Simulation summary

crystal, system, functional, remark, segregation energy from a substitutional site in bulk Ir (negative if bound) [eV]
Ru at the Σ7 (321)[-111] symmetric tilt grain boundary in fcc Ir, "substituting on the most open Ir site, one solute atom per 0.83 nm²", r²SCAN, this method missed its lab check, 0.10